Simulation summary

Formula	System	Theory	Remark	Result
amorphous indium gallium zinc oxide with an atomic ratio of In:Ga:Zn = 10:1:1	In atom (bonded to 5 O at 2.06 to 2.17 Å), defect-free, quenched sample 7	DFT-r2SCAN	such values missed their lab check, which had only other elements; a learned potential made the glass	quadrupole coupling constant C_Q of ¹¹⁵In 301 MHz; η (EFG) 0.34
amorphous indium gallium zinc oxide with an atomic ratio of In:Ga:Zn = 2:1:3	In atom (bonded to 5 O; to 6 O without the defect; 3.80 Å from the defect) at interstitial H (charge -1; as a hydroxyl; nearest metals In at 2.3 Å, In at 2.5 Å, Zn at 2.5 Å, Zn at 2.6 Å and Zn at 2.7 Å)	LAK on r2SCAN geometries	such values missed their lab check, which had only other elements; a learned potential made the glass; metals trap two of the electrons, and in HSE06 such forms are almost never as stable as charge +1	quadrupole coupling constant C_Q of ¹¹⁵In 138 MHz
a-In-Ga-O (cation ratio In:Ga = 3:1)	In atom (bonded to 5 O at 2.09 to 2.19 Å), defect-free, quenched sample 7	HSE06 on r2SCAN geometries	such values missed their lab check, which had only other elements; a learned potential made the glass	quadrupole coupling constant C_Q of ¹¹⁵In 207 MHz
a-In-Zn-O (cation ratio In:Zn = 2:1)	In atom (bonded to 6 O at 2.15 to 2.22 Å), defect-free, quenched sample 4	DFT-r2SCAN	such values missed their lab check, which had only other elements; a learned potential made the glass	quadrupole coupling constant C_Q of ¹¹⁵In -113 MHz; η (EFG) 0.24
amorphous In-Ga-Zn oxide (In:Ga:Zn = 2:3:1)	In atom (bonded to 5 O; 3.46 Å from the defect) at an O vacancy holding one H (charge +1; as H on metal; the missing O was bonded to 1 In and 2 Ga; nearest metals Ga at 1.6 Å, In at 2.5 Å, Ga at 2.8 Å, Ga at 2.8 Å and In at 3.2 Å)	LAK on r2SCAN geometries	such values missed their lab check, which had only other elements; a learned potential made the glass; includes a lasting rearrangement of the glass	quadrupole coupling constant C_Q of ¹¹⁵In -243 MHz
amorphous indium gallium zinc oxide with an atomic ratio of In:Ga:Zn = 3:1:1	In atom (bonded to 6 O; 3.42 Å from the defect) at an O vacancy holding two H (charge 0; as two H on metals; the missing O was bonded to 1 In and 2 Ga; nearest metals Ga at 2.0 Å, Ga at 2.2 Å, In at 2.7 Å, In at 3.4 Å and In at 3.6 Å)	HSE06 on r2SCAN geometries	such values missed their lab check, which had only other elements; a learned potential made the glass	quadrupole coupling constant C_Q of ¹¹⁵In -297 MHz
a-In-Zn-O (cation ratio In:Zn = 5:1)	In atom (bonded to 5 O; 3.85 Å from the defect) at an O vacancy (charge +2; the missing O was bonded to 1 In and 2 Zn; nearest metals In at 2.2 Å, Zn at 2.3 Å, Zn at 2.5 Å, In at 3.2 Å and In at 3.7 Å)	LAK on r2SCAN geometries	such values missed their lab check, which had only other elements; a learned potential made the glass	quadrupole coupling constant C_Q of ¹¹⁵In 199 MHz
a-In-Zn-O (cation ratio In:Zn = 1:2)	In atom (bonded to 5 O; 3.37 Å from the defect) at interstitial H (charge +1; as a hydroxyl; nearest metals Zn at 2.3 Å, Zn at 2.4 Å, Zn at 2.6 Å, Zn at 2.6 Å and Zn at 2.6 Å)	HSE06 on r2SCAN geometries	such values missed their lab check, which had only other elements; a learned potential made the glass; the sign means little, as η is near 1	quadrupole coupling constant C_Q of ¹¹⁵In -304 MHz
amorphous indium gallium zinc oxide with an atomic ratio of In:Ga:Zn = 4:1:1	In atom (with a share of the trapped electrons; neighbours O at 2.19, 2.32, 2.33 and 2.62 Å; nearest metal In at 2.94 Å; 1.34 Å from the defect) at an O vacancy (charge 0; the missing O was bonded to 2 In and 1 Ga; nearest metals In at 1.3 Å, In at 1.9 Å, Ga at 2.6 Å, Zn at 3.1 Å and In at 3.9 Å)	LAK on r2SCAN geometries	such values missed their lab check, which had only other elements; a learned potential made the glass; the sign means little, as η is near 1	quadrupole coupling constant C_Q of ¹¹⁵In -367 MHz; η (EFG) 0.89
a-In-Ga-O (cation ratio In:Ga = 2:1)	In atom (bonded to 5 O; 3.76 Å from the defect) at interstitial H (charge -1; as H on metal; nearest metals In at 1.8 Å, Ga at 2.5 Å, Ga at 2.8 Å, Ga at 2.9 Å and Ga at 3.0 Å)	DFT-r2SCAN	such values missed their lab check, which had only other elements; a learned potential made the glass; usually not the lowest form at this charge; includes a lasting rearrangement of the glass	quadrupole coupling constant C_Q of ¹¹⁵In 186 MHz; η (EFG) 0.32
amorphous indium gallium zinc oxide with an atomic ratio of In:Ga:Zn = 5:1:6	In atom (with a share of the trapped electrons; neighbours O at 2.06, 2.13 and 2.15 Å; nearest metal In at 2.73 Å; 2.67 Å from the defect) at interstitial H (charge -1; as a hydroxyl; nearest metals Zn at 2.6 Å, In at 2.7 Å, Ga at 2.8 Å, Zn at 2.8 Å and In at 2.8 Å)	LAK on r2SCAN geometries	such values missed their lab check, which had only other elements; a learned potential made the glass; it may ionize in a larger cell; metals trap two of the electrons, and in HSE06 such forms are almost never as stable as charge +1; the sign means little, as η is near 1	quadrupole coupling constant C_Q of ¹¹⁵In 236 MHz; η (EFG) 0.92
amorphous indium gallium zinc oxide with an atomic ratio of In:Ga:Zn = 1:1:4	In atom (with a share of the trapped electrons; neighbours O at 2.12, 2.19 and 2.23 Å; nearest metal Zn at 2.57 Å; 3.89 Å from the defect) at an O vacancy holding one H (charge -1; as H on metal; the missing O was bonded to 1 In and 3 Zn; nearest metals Zn at 1.7 Å, Zn at 1.9 Å, Zn at 2.0 Å, In at 2.4 Å and Zn at 3.6 Å)	HSE06 on r2SCAN geometries	such values missed their lab check, which had only other elements; a learned potential made the glass; it may ionize in a larger cell; metals trap two of the electrons, and in HSE06 such forms are almost never as stable as charge +1; includes a lasting rearrangement of the glass; the sign means little, as η is near 1	quadrupole coupling constant C_Q of ¹¹⁵In -240 MHz; η (EFG) 0.96
a-In-Zn-O (cation ratio In:Zn = 1:1)	In atom (bonded to 4 O; to 5 O without the defect; 3.81 Å from the defect) at an O vacancy (charge +2; the missing O was bonded to 3 In and 1 Zn; nearest metals In at 2.0 Å, Zn at 2.2 Å, In at 2.4 Å, In at 2.5 Å and In at 3.5 Å)	LAK on r2SCAN geometries	such values missed their lab check, which had only other elements; a learned potential made the glass	quadrupole coupling constant C_Q of ¹¹⁵In -323 MHz
a-In-Ga-O (cation ratio In:Ga = 1:5)	In atom (bonded to 4 O; to 5 O without the defect; 3.83 Å from the defect) at an O vacancy holding one H (charge +1; as H on metal; the missing O was bonded to 3 Ga; nearest metals Ga at 1.9 Å, Ga at 2.1 Å, Ga at 2.4 Å, Ga at 3.4 Å and Ga at 3.6 Å)	DFT-r2SCAN	such values missed their lab check, which had only other elements; a learned potential made the glass; includes a lasting rearrangement of the glass; the sign means little, as η is near 1	quadrupole coupling constant C_Q of ¹¹⁵In 333 MHz; η (EFG) 1
a-InGaZnO4 obtained at a quenching rate of 3 K ps⁻¹	In atom (bonded to 5 O at 2.09 to 2.21 Å), defect-free, quenched sample 6	HSE06 on r2SCAN geometries	such values missed their lab check, which had only other elements; a learned potential made the glass	quadrupole coupling constant C_Q of ¹¹⁵In -258 MHz
amorphous In-Ga oxide (In:Ga = 1:1)	In atom (bonded to 6 O at 2.05 to 2.44 Å), defect-free, quenched sample 6	DFT-r2SCAN	such values missed their lab check, which had only other elements; a learned potential made the glass	quadrupole coupling constant C_Q of ¹¹⁵In 336 MHz; η (EFG) 0.72
amorphous indium gallium zinc oxide with an atomic ratio of In:Ga:Zn = 3:2:1	In atom (bonded to 6 O at 2.14 to 2.28 Å), defect-free, quenched sample 7	DFT-r2SCAN	such values missed their lab check, which had only other elements; a learned potential made the glass	quadrupole coupling constant C_Q of ¹¹⁵In -132 MHz; η (EFG) 0.79
a-In-Ga-O (cation ratio In:Ga = 1:2)	In atom (bonded to 5 O; 1.99 Å from the defect) at an O vacancy (charge +2; the missing O was bonded to 2 In and 2 Ga; nearest metals In at 2.0 Å, Ga at 2.3 Å, Ga at 2.4 Å, In at 2.5 Å and In at 3.5 Å)	LAK on r2SCAN geometries	such values missed their lab check, which had only other elements; a learned potential made the glass; the sign means little, as η is near 1	quadrupole coupling constant C_Q of ¹¹⁵In 230 MHz
amorphous In2O3	In atom (bonded to 6 O at 2.02 to 2.49 Å), defect-free, quenched sample 6	HSE06 on r2SCAN geometries	such values missed their lab check, which had only other elements; a learned potential made the glass	quadrupole coupling constant C_Q of ¹¹⁵In -322 MHz
a-In-Zn-O (cation ratio In:Zn = 1:5)	In atom (neighbours O at 2.14, 2.17, 2.23, 2.31 and 2.34 Å; H at 1.81 Å; nearest metal Zn at 2.75 Å; 1.81 Å from the defect) at interstitial H (charge -1; as H on metal; nearest metals In at 1.8 Å, Zn at 1.8 Å, Zn at 2.8 Å, Zn at 2.9 Å and Zn at 3.0 Å)	LAK on r2SCAN geometries	such values missed their lab check, which had only other elements; a learned potential made the glass; usually not the lowest form at this charge	quadrupole coupling constant C_Q of ¹¹⁵In 165 MHz; η (EFG) 0.78
amorphous indium gallium zinc oxide with an atomic ratio of In:Ga:Zn = 3:1:2	In atom (bonded to 5 O; 3.23 Å from the defect) at an O vacancy (charge 0; the missing O was bonded to 1 In and 2 Zn; nearest metals Zn at 1.7 Å, Zn at 1.8 Å, In at 1.8 Å, In at 3.2 Å and Ga at 3.5 Å)	HSE06 on r2SCAN geometries	such values missed their lab check, which had only other elements; a learned potential made the glass	quadrupole coupling constant C_Q of ¹¹⁵In -206 MHz
amorphous indium gallium zinc oxide with an atomic ratio of In:Ga:Zn = 2:1:2	In atom (bonded to 6 O; 3.77 Å from the defect) at an O vacancy (charge 0; the missing O was bonded to 2 Ga and 1 Zn; nearest metals Ga at 1.3 Å, Zn at 1.9 Å, Ga at 2.7 Å, Zn at 2.8 Å and In at 3.4 Å)	HSE06 on r2SCAN geometries	such values missed their lab check, which had only other elements; a learned potential made the glass; includes a lasting rearrangement of the glass	quadrupole coupling constant C_Q of ¹¹⁵In -99 MHz
amorphous In-Ga-Zn oxide (In:Ga:Zn = 1:1:2)	In atom (bonded to 6 O; 3.54 Å from the defect) at interstitial H (charge -1; as H on metal; nearest metals Zn at 1.6 Å, Zn at 1.9 Å, Ga at 2.5 Å, Zn at 2.6 Å and Ga at 3.0 Å)	HSE06 on r2SCAN geometries	such values missed their lab check, which had only other elements; a learned potential made the glass; usually not the lowest form at this charge	quadrupole coupling constant C_Q of ¹¹⁵In -164 MHz
a-In-Zn-O (cation ratio In:Zn = 1:3)	In atom (bonded to 5 O at 2.08 to 2.22 Å), defect-free, quenched sample 5	DFT-r2SCAN	such values missed their lab check, which had only other elements; a learned potential made the glass	quadrupole coupling constant C_Q of ¹¹⁵In -154 MHz; η (EFG) 0.32
amorphous indium gallium zinc oxide with an atomic ratio of In:Ga:Zn = 5:1:3	In atom (bonded to 6 O; 3.94 Å from the defect) at an O vacancy (charge 0; the missing O was bonded to 2 In and 2 Zn; nearest metals Zn at 1.5 Å, In at 1.9 Å, In at 2.0 Å, Zn at 2.9 Å and Zn at 3.5 Å)	DFT-r2SCAN	such values missed their lab check, which had only other elements; a learned potential made the glass; the structure isn't a minimum in HSE06	quadrupole coupling constant C_Q of ¹¹⁵In -148 MHz; η (EFG) 0.67